Simulation summary

low-density a-InGaZnO4 (ρ = 4.75 g/cm³), In atom (neighbours O at 2.08, 2.09 and 2.16 Å; nearest metal Ga at 3.32 Å; 2.11 Å from the defect) with the most spin in its sphere at an O vacancy (charge +1; the missing O was bonded to 2 In and 1 Zn; nearest metals In at 2.1 Å, Zn at 2.5 Å, In at 2.5 Å, Ga at 3.1 Å and Ga at 3.6 Å) by HSE06 on r2SCAN geometries (remark: not checked against measurements; a learned potential made the glass; this method's Ga and In couplings were 30 to 70% too small in two measured radicals; the isotropic part lacks core polarization; this form is never the stable one in HSE06) → isotropic ¹¹⁵In HFCC 5412 MHz, principal ¹¹⁵In hyperfine coupling constant of least magnitude 5313 MHz, intermediate-magnitude principal value of the ¹¹⁵In hyperfine tensor 5317 MHz, ¹¹⁵In HFCC (largest-magnitude principal component) 5606 MHz